According to r2SCAN+rVV10, Bi4NaTe7 (P-3m1) has a volume per atom of 33.9 Å3/atom.
At the r2SCAN+U level, Mn7Na32O32Ta (P1) shows a volume per atom of 13.5 Å3/atom.
At the r²SCAN level, Ga2N3Zr5 (R-3m) shows a volume per atom of 15.3 Å3/atom.
According to r2SCAN+rVV10, AgAsSe (Pnma) has a volume per atom of 25.1 Å3/atom.
According to r2SCAN+rVV10, La3Bi2Te (Immm) has a volume per atom of 35.5 Å3/atom.
According to r²SCAN, Y3Ni6Pb5 (Immm) has a volume per atom of 19.4 Å3/atom.
At the r²SCAN level, Ba2BeN2 (I4/mmm) shows a volume per atom of 20.5 Å3/atom.
According to HSEsol, Al8Ga7GeSb16 (P1) has a volume per atom of 28.6 Å3/atom.
At the r²SCAN level, As4Au2Sr (Fddd) shows a volume per atom of 25.1 Å3/atom.
At the MS2 level, Al11GaMg17 (Cm) shows a volume per atom of 19.7 Å3/atom.
At the r2SCANh level, Ge23O44(PO4) (C2) shows a volume per atom of 13.6 Å3/atom.
According to r²SCAN, Ni6TaW (Pmm2) has a volume per atom of 11.8 Å3/atom.